Q: What does PET-MAD-S 1.6 (machine-learned potential) give for Cu3In2GaS3Se3 (P31m)?
A: The aggregate shear-wave velocity V_S is 2.045 km s⁻¹ and the elastic Debye temperature θ_D is 243.8 K.

Task: estimate the PW91 result for monoclinic Rb2B2SeS5 (P2_1) (remark: doubtful: it includes the strain energy of another functional's geometry).
Answer: E_f -0.72 eV per atom

Q: What does PET-OMat-S (machine-learned potential) give for a neutral missing silicon atom (next to 3 Mo, 5 Si and 2 W) in monoclinic ordered W0.5Mo0.5Si2 (C2/m) (vs. pure elements, 36 atoms/cell)?
A: The energy of formation is 2.06 eV.

Task: estimate the optB88-vdW result for a nitrogen atom occupying a carbon lattice site in cubic TaC (1 of 16 replaced) (remark: doubtful: it includes the strain energy of another functional's geometry).
Answer: substitution energy -1.05 eV

Task: estimate the DFT-PBE result for the orthorhombic FeNiB2(010) surface (Pmc2_1) (3.9 Å thick layer) (remark: doubtful).
Answer: density of electronic states g(E) within roughly 0.2 eV on either side of the Fermi level 1.190 states/eV per atom

Q: What does DFT-PBE give for AlN?
A: The ⟨ε_∞⟩ is 4.542, the n_∞ (orientational average) is 2.131 and the optical anisotropy Δn (n_e − n_o) is 0.052.
Experiment gives it an electronic permittivity of 4.6 and a refractive index of 2.15 (at 413.3 nm).

Task: estimate the DFT-PBEsol result for rhombohedral InGaAl2O6 (R3).
Answer: a-axis lattice constant 5.021 angstrom and lattice parameter c 13.34 angstrom

Task: estimate the DFT-r2SCAN result for a (100) slab of Mn2AlSb (thickness ≈ 10 Å, indices referred to the ordered cell, As substituted for the outermost Sb).
Answer: vacuum work function 4.17 eV

Task: estimate the MACE-MPA-0 (machine-learned potential) result for monoclinic HfTa2Mo2C5 (C2/m).
Answer: lowest ω_opt(Γ) (< 0 if imaginary) 67.94 1/cm

Task: estimate the DFT-PBEsol result for the orthorhombic Li2SiO3(110) surface (Cmc2_1) (9.3 Å thick layer).
Answer: IP 5.82 eV

Task: estimate the HSE06@PBE result for a neutral S vacancy (site 3 of 3) in Zn5S3Se2 (Cm) (30-atom cell).
Answer: computed widest band gap in the vicinity of the Fermi level 2.166 eV and computed E_gap (HOMO-LUMO) 2.166 eV

Q: What does DFT-PBEsol give for neutral interstitial copper in trigonal Cu2HfP2 (P-3m1) (vs. pure elements, 30 atoms/cell)?
A: The energy of formation is 1.15 eV.